| formula | case | theory | remark | result |
|---|---|---|---|---|
| substrate-free ZrO₂ film 6 cation layers thick, cut parallel to the (101) plane of the tetragonal P42/nmc crystal | orientation referred to a 3.6 Å × 3.6 Å × 5.2 Å cell, uncovered faces, each 45 Å² cell containing 2 Dy in place of central-layer Zr plus 1 O vacancy | LDA on r2SCAN+rVV10 geometries | not checked against measurements; the doped film is only metastable | solution energy (taking up bixbyite Dy2O3 and giving off monoclinic ZrO2) -0.218 eV per Dy; magnitude of the change on doping in the vacuum-level step 0.04 eV |
| unsupported (110) slab of rutile TiO₂ (space group P42/mnm) containing 6 cation layers | 2×1 lateral cell (38 Å²), no adsorbates, 2 substitutional Dy at Ti sites and 1 V_O, dopants in the subsurface cation layer | LDA on r2SCAN+rVV10 geometries | not checked against measurements | solution energy (taking up bixbyite Dy2O3 and giving off rutile TiO2) 0.553 eV per Dy; change on doping in the vacuum-level step (face near the dopants minus far face) 0.30 eV |
| free-standing (100) slab of polar orthorhombic (Pca21) HfO₂ with 6 cation layers | Dy-doped in the second cation plane, 2 Hf replaced and 1 O removed per 1×2 cell of 51 Å², no adsorbates, polar axis c | PBEsol on r2SCAN+rVV10 geometries | not checked against measurements | solution energy (taking up bixbyite Dy2O3 and giving off monoclinic HfO2) 0.375 eV per Dy; change on doping in the vacuum-level step (face near the dopants minus far face) -0.07 eV |
| free-standing (001) slab of polar orthorhombic (Pca21) Hf₀.₅Zr₀.₅O₂ with 6 cation layers | P along c, Hf/Zr alternating planes, 1×2, +P face capped with 2 OH⁻ and −P face with 2 H⁺, 2×Dy_Hf and 1×V_O per 53 Å² cell, dopants in the topmost cation layer at the H⁺-capped −P face | one-shot HSE06 on r2SCAN+rVV10 orbitals and geometries | not checked against measurements; includes a lasting rearrangement of the host | solution energy (taking up bixbyite Dy2O3 and giving off monoclinic HfO2) -0.374 eV per Dy |